tetragonal Ti4Co4Ge7 (space group I4/mmm); r2SCAN meta-GGA; V/N 13.7 Å³/atom